We ran r²SCAN on Zr substituting for Sc in ScIrSn (space group P4/nmm) (1 in 8) and found that its cell parameter a is 4.245 Å, its unit cell dimension c is 6.676 Å, its mean dopant–neighbour distance over the 9 closest atoms is 2.932 Å and its relative variation of the volume per atom is -0.210 %.